First-principles data

LDA predicts that Au1 Hf2 Rh1 (P4/mmm) has a near-Fermi-level density of states (DOS, window half-width ≈ 0.2 eV) of 0.838 states/eV per atom and a mean Fermi speed of 4.512 10⁵ m/s.

r²SCAN predicts that A15 Nb3Ga (Pm-3n) has a unit cell dimension a of 5.164 Å, a ρ of 8.405 g/cm³ and a mean NN distance of 2.658 Å. Experiment gives it a = 5.165 Å (A15).

GGA-PBEsol gives Pb4 Se1 Te3 (P4/mmm) a cell volume per atom of 32 A^3/atom.

LDA predicts that antiperovskite Lu3AlC has a cell volume per atom of 20 A^3/atom.

HSE gives Ba1 Ni2 Si1 (Pmmn) a Debye temperature derived from elastic moduli of 237.6 K.

HSE predicts that Hg2 Mg3 S4 Se2 Zn1 (Pm) has an enthalpy of formation of -1.0 eV/atom.

r²SCAN predicts that Al4 Sr1 Zn3 (P4/mmm) has a ρ of 4.240 g/cm³, a mean NN distance of 2.653 Å, a unit cell dimension a of 4.283 Å, a c-axis lattice parameter of 8.364 Å and a mean distance d_avg of the 16 nearest atoms from the Sr site of 3.372 Å.

GGA-PBEsol predicts that Mo1 Nb1 Zr1 (P3m1) has a cell volume per atom of 18 A^3/atom.